DFT results

| Formula | Space group | Case | Method | Result |
|---|---|---|---|---|
| orthorhombic Y₄AuTe₃ | Cmmm | (201) surface plane | r2SCAN+rVV10 | surface energy 0.72 J/m2 |
| orthorhombic Ga₂AlN₃ | Imm2 | - | r2SCAN+rVV10 | volume 11.0 Å³/atom |